Within DFT (r2SCAN), nitrogen at an interstitial site (Nᵢ) in Rh (rhodium) (Fm3̄m, no. 225) (most stable site, N next to 6 Rh) is found to have a shortest N-Rh distance of 2.01 Å and a distance of N from the nearest ideal Rh site of 1.90 Å.